When Nb₂Ni₃RhAl₆ (I4mm) (at a pressure of 5 GPa) is calculated with GGA-PBEsol, the volume is 13.2 Å³/atom.
When La2PtSe (R-3m) is calculated with LDA, the heat of formation is -1.50 eV/atom.